Calculated properties

Crystal	Space group	experiment	Functional	Result
cotunnite-type BaF2	-	density 5.409 g/cm³ (orthorhombic); BaF2 (Fm-3m): cohesive energy 1533 kJ/mol, or 5.296 eV per atom (atomization energy of the solid, per formula unit)	GGA-PBE	mass density 5.22 g/cm^3; E_compound − E_competing phases 41 meV/atom; crystal binding energy relative to isolated atoms 5.25 eV/atom
(C3H7ON)(CH4ON2)3	P-1	-	r2SCAN+rVV10	mass density 1.32 g/cm^3; E_compound − E_competing phases 56 meV/atom; crystal binding energy relative to isolated atoms 4.25 eV/atom
KBa2InS4 (potassium barium indium sulfide)	Ama2, orthorhombic	-	r²SCAN	mass density 4.15 g/cm^3; E_compound − E_competing phases 63 meV/atom; crystal binding energy relative to isolated atoms 4.13 eV/atom
CsAgF3	Pm-3m	-	r²SCAN	mass density 5.73 g/cm^3; E_compound − E_competing phases 10 meV/atom; crystal binding energy relative to isolated atoms 3.31 eV/atom; total density of states (TDOS) at E_F 0.29 per eV per atom